{"compound": "Ag₂CaSnO₄", "space_group": "P2/m, #10", "system": "using the K₂CaSnO₄ cell parameters", "method": "DFT (r2SCAN)", "mean distance to the nearest neighbour [Å]": 2.286, "mean distance from the Ag site to its 6 nearest neighbours [Å]": 2.734}
{"compound": "LaKF4", "space_group": "P4/mmm", "system": "on the lattice of LaAgF4", "method": "DFT (PBEsol)", "mean distance to the nearest neighbour [Å]": 2.424, "mean distance from the K site to its 8 nearest neighbours [Å]": 2.561}
{"compound": "americium oxychloride", "space_group": "P4/nmm, #129", "system": "ε = +2.25% along [110], all other strain components zero", "method": "DFT (PBEsol)", "mean distance to the nearest neighbour [Å]": 2.555, "shortest distance from O to its first shell of neighbours [Å]": 2.307, "longest distance from O to its first shell of neighbours [Å]": 2.307}
{"compound": "Y₃Ni₄Zn₂", "space_group": "C2/m, #12", "system": "using the Sc₃Ni₄Zn₂ cell parameters", "method": "DFT (r2SCAN)", "mean distance to the nearest neighbour [Å]": 2.466, "mean distance from the Y site to its first shell of neighbours [Å]": 2.839}
{"compound": "Li₂BeSiTe₄", "space_group": "P1, #1", "system": "under biaxial strain of +4.5% in the (001) plane, other dimensions fixed", "method": "DFT (PBEsol)", "mean distance to the nearest neighbour [Å]": 2.481, "shortest distance from Be to its first shell of neighbours [Å]": 2.269, "longest distance from Be to its first shell of neighbours [Å]": 2.467}
{"compound": "Sr₂Cu₂Al", "space_group": "R3̄m, #166", "system": "under biaxial strain of +2.4% in the (0001) plane, other dimensions fixed", "method": "DFT (r2SCAN)", "mean distance to the nearest neighbour [Å]": 2.704, "shortest distance from Cu to its first shell of neighbours [Å]": 2.554, "longest distance from Cu to its first shell of neighbours [Å]": 2.642}
{"compound": "Cs2NaVI6", "space_group": "P-3m1", "system": "+4.5% shear strain between [1-100] and [0001]", "method": "DFT (r2SCAN)", "mean distance to the nearest neighbour [Å]": 3.063, "shortest distance from Na to its first shell of neighbours [Å]": 3.082, "longest distance from Na to its first shell of neighbours [Å]": 3.117}
{"compound": "Bi2Sb4O8BrCl", "space_group": "I4/mmm", "system": "on the lattice of In2Sb4O8BrCl", "method": "DFT (r2SCAN)", "mean distance to the nearest neighbour [Å]": 2.307, "mean distance from the Bi site to its 8 nearest neighbours [Å]": 2.415}
{"compound": "La₂NiSb", "space_group": "Pnma, #62", "system": "ε = +2% along [001], all other strain components zero", "method": "DFT (r2SCAN)", "mean distance to the nearest neighbour [Å]": 2.732, "shortest distance from La to its first shell of neighbours [Å]": 2.725, "longest distance from La to its first shell of neighbours [Å]": 3.003}
{"compound": "K₂NiH₄", "space_group": "I4/mmm, #139", "system": "+0.75% shear deformation between [001] and [100]", "method": "hybrid DFT (HSE06)", "mean distance to the nearest neighbour [Å]": 1.892, "shortest distance from Ni to its first shell of neighbours [Å]": 1.534, "longest distance from Ni to its first shell of neighbours [Å]": 1.534}
{"compound": "ScCu₇O₁₂", "space_group": "Im3̄, #204", "system": "under biaxial strain of +3% in the (110) plane, other dimensions fixed", "method": "DFT (r2SCAN)", "mean distance to the nearest neighbour [Å]": 1.932, "shortest distance from O to its first shell of neighbours [Å]": 1.868, "longest distance from O to its first shell of neighbours [Å]": 1.993}
{"compound": "Ta3Pt4Cu", "space_group": "Pmmm", "system": "on the lattice of Ta3Ru4Cu", "method": "DFT (PBEsol)", "mean distance to the nearest neighbour [Å]": 2.598, "mean distance from the Pt site to its first shell of neighbours [Å]": 2.849}
{"compound": "CoAu₃C₆N₆", "space_group": "P3̄1m, #162", "method": "DFT (r2SCAN)", "mean distance to the nearest neighbour [Å]": 1.354}
{"compound": "wolframite-type MgWO4", "space_group": "P2/c", "system": "-1.5% uniaxial strain along [010], other dimensions held", "method": "hybrid DFT (HSE06)", "mean distance to the nearest neighbour [Å]": 1.868, "shortest distance from W to its first shell of neighbours [Å]": 1.786, "longest distance from W to its first shell of neighbours [Å]": 2.114}
{"compound": "CdLaAu2Zn2", "space_group": "C2/m", "system": "on the lattice of MgLaAu2Zn2", "method": "DFT (r2SCAN)", "mean distance to the nearest neighbour [Å]": 2.760, "mean distance from the Cd site to its 12 nearest neighbours [Å]": 2.969}
{"compound": "Ir₂NiCu₅", "space_group": "C2/m, #12", "system": "using the Co₂NiCu₅ cell parameters", "method": "DFT (PBEsol)", "mean distance to the nearest neighbour [Å]": 2.404, "mean distance from the Ir site to its 14 nearest neighbours [Å]": 2.593}
{"compound": "PbBi₂S₄", "space_group": "R3̄m, #166", "system": "under biaxial strain of -3% in the (0001) plane, other dimensions fixed", "method": "r2SCAN+rVV10", "mean distance to the nearest neighbour [Å]": 2.789, "shortest distance from S to its first shell of neighbours [Å]": 2.700, "longest distance from S to its first shell of neighbours [Å]": 2.945}
{"compound": "YSn₃", "space_group": "Pm3̄m, #221", "system": "using the USn₃ cell parameters", "method": "DFT (PBEsol)", "mean distance to the nearest neighbour [Å]": 3.212, "mean distance from the Y site to its 12 nearest neighbours [Å]": 3.212}
{"compound": "Ta₅NbC₃", "space_group": "P31m, #157", "system": "using the Hf₅NbC₃ cell parameters", "method": "DFT (r2SCAN)", "mean distance to the nearest neighbour [Å]": 2.258, "mean distance from the Ta site to its 3 nearest neighbours [Å]": 2.263}
{"compound": "CoSn₄", "space_group": "P4/nbm, #125", "system": "under biaxial strain of +1% in the (001) plane, other dimensions fixed", "method": "DFT (PBEsol)", "mean distance to the nearest neighbour [Å]": 2.684, "shortest distance from Co to its first shell of neighbours [Å]": 2.684, "longest distance from Co to its first shell of neighbours [Å]": 2.684}
{"compound": "Ni₂CuAl₅", "space_group": "P2, #3", "system": "using the Ni₂AgAl₅ cell parameters", "method": "DFT (r2SCAN)", "mean distance to the nearest neighbour [Å]": 2.561, "mean distance from the Cu site to its 12 nearest neighbours [Å]": 2.692}
{"compound": "Nb₅Ta₄Co", "space_group": "P4/mmm, #123", "system": "using the Nb₅Mo₄Co cell parameters", "method": "DFT (r2SCAN)", "mean distance to the nearest neighbour [Å]": 2.743, "mean distance from the Ta site to its first shell of neighbours [Å]": 2.896}
{"compound": "CrPd5Cu2", "space_group": "I4/mmm", "system": "on the lattice of CrNi5Cu2", "method": "DFT (r2SCAN)", "mean distance to the nearest neighbour [Å]": 2.448, "mean distance from the Pd site to its 12 nearest neighbours [Å]": 2.500}
{"compound": "AgTl₅", "space_group": "P4/mmm, #123", "system": "using the AgIn₅ cell parameters", "method": "DFT (PBEsol)", "mean distance to the nearest neighbour [Å]": 3.112, "mean distance from the Tl site to its 12 nearest neighbours [Å]": 3.258}
{"compound": "K₂ScInO₄", "space_group": "P6̄m2, #187", "system": "under biaxial strain of +2% in the (0001) plane, other dimensions fixed", "method": "hybrid DFT (HSE06)", "mean distance to the nearest neighbour [Å]": 2.346, "shortest distance from K to its first shell of neighbours [Å]": 2.740, "longest distance from K to its first shell of neighbours [Å]": 2.770}
{"compound": "Ca2YRuO6", "space_group": "C2/m", "system": "on the lattice of Ca2ScRuO6", "method": "hybrid DFT (HSE06)", "mean distance to the nearest neighbour [Å]": 2.000, "mean distance from the Y site to its 6 nearest neighbours [Å]": 2.156}
{"compound": "MnFePd2", "space_group": "I4/mmm", "system": "on the lattice of TiFePd2", "method": "DFT (r2SCAN)", "mean distance to the nearest neighbour [Å]": 2.724, "mean distance from the Mn site to its 12 nearest neighbours [Å]": 2.727}
{"compound": "Ta₄Mn", "space_group": "I4/m, #87", "system": "using the Ta₄Mo cell parameters", "method": "DFT (r2SCAN)", "mean distance to the nearest neighbour [Å]": 2.735, "mean distance from the Mn site to its 8 nearest neighbours [Å]": 2.735}
{"compound": "NdSe₃", "space_group": "Cmcm, #63", "system": "using the NdTe₃ cell parameters", "method": "rev-vdW-DF2", "mean distance to the nearest neighbour [Å]": 3.031, "mean distance from the Se site to its first shell of neighbours [Å]": 3.120}
{"compound": "Hf₂AlN", "space_group": "R3̄m, #166", "system": "using the Hf₂GaN cell parameters", "method": "DFT (r2SCAN)", "mean distance to the nearest neighbour [Å]": 2.388, "mean distance from the Al site to its 12 nearest neighbours [Å]": 3.038}
{"compound": "PdPt₃In₄", "space_group": "Im3̄m, #229", "system": "ε = +1.5% along [110], all other strain components zero", "method": "DFT (r2SCAN)", "mean distance to the nearest neighbour [Å]": 2.839, "shortest distance from In to its first shell of neighbours [Å]": 2.839, "longest distance from In to its first shell of neighbours [Å]": 2.868}
{"compound": "CrFe5Al2", "space_group": "I4/mmm", "system": "+2.4% uniaxial strain along [001], other dimensions held", "method": "DFT (PBEsol)", "mean distance to the nearest neighbour [Å]": 2.421, "shortest distance from Al to its first shell of neighbours [Å]": 2.491, "longest distance from Al to its first shell of neighbours [Å]": 2.903}